Computed values

[DFT (r2SCAN)] La5Si3 (space group #193): ρ = 5.36 g/cm3 [experimental value: La5Si3 (I4/mcm): density 5.828 g/cm³ (X-ray)]
[DFT (r2SCAN)] ZnSnF4 (space group C2/c): ρ = 4.20 g/cm3
[r²SCAN+rVV10] Th3P4-type U3Sb4: ρ = 10.2 g/cm3
[r²SCAN+rVV10] BiCaF6 (space group #12) (remark: elastically unstable): ρ = 4.82 g/cm3
[DFT (r2SCAN)] Tl6Ge2O7 (space group #147): ρ = 7.04 g/cm3
[DFT (r2SCAN)] ReGa5 (space group Cmce): ρ = 8.25 g/cm3
[DFT (r2SCAN)] PtSrO3 (space group #186): ρ = 7.57 g/cm3
[r²SCAN+U] MoO2F (space group Cm): ρ = 4.20 g/cm3
[DFT (r2SCAN)] LaCo3Ga2 (space group P6/mmm): ρ = 8.11 g/cm3
[DFT (r2SCAN)] FeTi2 (space group #139): ρ = 5.81 g/cm3
[DFT (r2SCAN)] ordered Ba0.875Sr0.0625Ca0.0625 (space group #123): ρ = 3.26 g/cm3
[DFT (r2SCAN)] Ga3CoZr2 (space group #8): ρ = 7.49 g/cm3